Simulation summary

Within PBEsol, trigonal CoPtNi (P3m1) is found to have an energy of formation of 0.01 eV/atom.
Within PET-OMat-S (machine-learned potential), MoReS4 (P-6m2) (remark: doubtful: it includes the strain energy of another functional's geometry) is found to have an energy of formation of -0.56 eV/atom.